Calculated properties

Calculations on B-site Cu in hexagonal BN with r²SCAN+rVV10 (remark: the spin is unsure) yield a local moment on the Cu atom (charge -1, in its PAW sphere) of 0.47 μB.
With HSE, we obtain for an adatom of Y on free-standing monolayer 2H-MoSe2 (remark: the same atoms are lower as another defect; the spin is unsure; may be a broken-symmetry spin state; such sites, shapes and spins missed their lab check) a net spin moment (charge -1) of 2 μB.
With rev-vdW-DF2, we obtain for CH<sub>3</sub>CH<sub>2</sub>C(O)CHCCHCH adsorbed on the Ir(211) surface (remark: this method missed its lab check) a formation energy (against CH4(g), H2O(g) and H2(g)) of 5.11 eV.
Calculations on an O atom (bonded to 2 In and 2 Zn; 3.01 Å from the defect) at an O vacancy (charge 0; the missing O was bonded to 2 In and 1 Ga; nearest metals Ga at 1.6 Å, In at 1.8 Å, In at 1.9 Å, In at 3.1 Å and Ga at 3.3 Å) in amorphous In-Ga-Zn-O (In:Ga:Zn = 4:2:3) with r²SCAN (remark: such values missed their lab check; a learned potential made the glass) yield a quadrupole coupling C_Q of ¹⁷O of -3.29 MHz and a field-gradient asymmetry η of 0.39.
Calculations on an added fluorine atom in amorphous WSi<sub>2</sub> (in one cell, at the highest saddle of the easiest endless path, with nearby atoms Si 1.76, Si 1.98, W 2.45 Å away, without zero-point energy) with r²SCAN (remark: not checked against measurements; a cell of the glass isn't fully settled; for H in metallic glasses such barriers are mostly above the measured ones; a learned potential made the glass) yield an activation energy of permeation (per atom, from F2 gas) of -0.09 eV and an activation energy of diffusion of 2.05 eV.
Calculations on the gas-phase reaction WF5(OtBu) → WF5 + OtBu with a collision-limit estimate on ωB97M-V//PBE0-D3(BJ) (remark: not checked against measurements; unsure, as CCSD(T) disagrees) yield a log10 of an upper bound on the high-pressure rate constant in s⁻¹ (200 °C) of -21.8, a log10 of an upper bound on the high-pressure rate constant in s⁻¹ (300 °C) of -14.5 and a log10 of an upper bound on the high-pressure rate constant in s⁻¹ (400 °C) of -9.4.
With detailed balance with unit sticking on RPBE//rev-vdW-DF2, we obtain for Al(CH3)F2 adsorbed on Al/Ir-terminated IrAl(110) (remark: the same calculation in rev-vdW-DF2 missed its lab check on binding energies) a log10 of the desorption rate constant in s⁻¹ (200 °C) of 4.7, a log10 of the desorption rate constant in s⁻¹ (300 °C) of 7.0 and a log10 of the desorption rate constant in s⁻¹ (400 °C) of 8.5.
With r²SCAN+rVV10, we obtain for wurtzite AlN with Lu on 8.33% of the cation sites ((0001) film at -2% biaxial strain, one quasi-random Al44Lu4N48 cell, uniform polarization reversal through the layered hexagonal structure) a mean travel of the anions relative to the cations of 1.242 Å and an effective charge of an anion over its travel of -2.93 e.
Calculations on Cu on Zn's site at the inversion domain boundary of the type IDB* on (10-10) in ZnO [P63mc] (charge -1) with PBEsol on r²SCAN geometries (remark: not checked against measurements; the charge may not stay on the guest) yield a segregation energy (on the site nearest the fault plane, negative if bound) of -0.106 eV.
With GGA-PBEsol, we obtain for off-center O on Si's site in TiSi2 [Cmcm] (the 4c Si site whose nearest neighbor is Si at 2.38 Å) (remark: not checked against measurements) a formation energy relative to that of O's most stable site (extreme Ti-rich limit, where a native defect costs no energy) of 0.00 eV, a formation energy relative to that of O's most stable site (extreme Si-rich limit, where a native defect costs no energy) of 1.38 eV and a formation energy relative to that of O's most stable site (chemical potentials midway between their two extremes) of 0.00 eV.
With rev-vdW-DF2//r²SCAN+rVV10, we obtain for the reaction O-H* + SiH2I2 → O-SiH2I* + HI on OH-terminated amorphous SiO<sub>2</sub> (4.1 OH nm⁻²) (lateral cell area: 1.45 nm²) (remark: r2SCAN+rVV10 missed its lab check on barriers; one patch of a glass that a learned potential made; the slab has a lower form) an activation barrier (from the adsorbed state) of 0.93 eV and a transition-state energy (relative to the separated reactants) of 0.25 eV.
With ωB97M-V/SMD//B3LYP-D4 with no outer waters, we obtain for the aqueous conversion of [Hf(H3SiO4)(OH)4(H2O)]⁻ (octahedral, singlet, ligand bound by 1 O, protonated at O ×3) to [Hf(H3SiO4)(OH)4]⁻ (trigonal bipyramidal, singlet, ligand bound by 1 O, protonated at O ×3) (balanced by liquid water; ligand, in any protonation state: silicate) (remark: not checked against measurements) a standard Gibbs energy change at 25 °C of 10.9 kJ/mol.